| Compound | Symmetry | System | Method | Remark | Electron effective mass [m_e] |
|---|---|---|---|---|---|
| tetragonal carbon disulphide | P4₂/mnm | - | r²SCAN+D3(BJ) | doubtful | 1.51 |
| tetragonal GeSc₂Te₄ | I-4 | fixed GeIn₂Te₄ cell | r2SCAN meta-GGA | - | 0.81 |
| hexagonal rubidium dichloroiodide | P6₃/mmc | - | SOGGA11 | - | 0.89 |
| rhombohedral C₄Si | R3m | +2.4% axial strain along [0001] at fixed cross-section | GFN1-xTB (tight binding) | - | 0.83 |